First-principles data

| Compound | Space group | System | Functional | Metalens zone efficiency at 633 nm [%] |
|---|---|---|---|---|
| Se2 Si1 | #43 | - | Meep, on r2SCAN with the gap of HSE06 | 60.5 |
| SrTiN2 | P4/nmm | - | Meep, on r2SCAN with the gap of HSE06 | 51 |
| CaTiGeO5 | C2/c | - | Meep, on r2SCAN with the gap of HSE06 | 26.6 |
| Bi1 Ge1 Te3 | #148 | - | Meep, on r2SCAN+rVV10 with the gap of HSE06 | 9.4 |
| Bi2 Mg1 O4 | #12 | - | Meep, on r2SCAN with the gap of HSE06 | 43 |
| Mg2 P2 Zn1 | #156 | - | Meep, on r2SCAN with the gap of HSE06 | 82.8 |
| Mg2ZnAs2 | P3m1 | - | Meep, on r2SCAN with the gap of HSE06 | 33.2 |
| Ba1 O6 Pb2 Sr1 | #26 | - | Meep, on r2SCAN with the gap of HSE06 | 16.2 |
| F1 Mo1 Nb15 O40 | #5 | - | Meep, on r2SCAN with the gap of HSE06 | 42 |
| Tl2Re3S6 | C2/c | - | Meep, on r2SCAN+rVV10 with the gap of HSE06 | 76.8 |
| Bi2 Ge1 O5 | #36 | - | Meep, on r2SCAN+rVV10 with the gap of HSE06 | 39.7 |
| beta-MgMoO4 | #12 | - | Meep, on r2SCAN with the gap of HSE06 | 23.9 |
| Al1 Cu1 Mg2 Se4 | #121 | - | Meep, on r2SCAN+rVV10 with the gap of HSE06 | 49.1 |
| O15 Pb5 Ti3 Zr2 | #25 | gap: own, wavelength: 633, pitch: 285, height: 316 | Meep, on r2SCAN | 63 |
| Mo1 N3 Y1 | #15 | - | Meep, on r2SCAN with the gap of HSE06 | 79 |
| Lu6Ge4O17 | P2/c | - | Meep, on r2SCAN with the gap of HSE06 | 17.5 |
| TiMo(PO4)3 | R-3 | - | Meep, on r2SCAN with the gap of HSE06 | 14 |
| Ge1 Sc2 Te4 | #12 | - | Meep, on r2SCAN+rVV10 with the gap of HSE06 | 9.0 |
| perrierite-type Sr4Ti5Si4O22 | #12 | - | Meep, on r2SCAN with the gap of HSE06 | 24.4 |
| Mg4CdSe5 | P3m1 | - | Meep, on r2SCAN+rVV10 with the gap of HSE06 | 40.8 |
| Ba5 Bi2 O2 | #46 | - | Meep, on r2SCAN+rVV10 with the gap of HSE06 | 11 |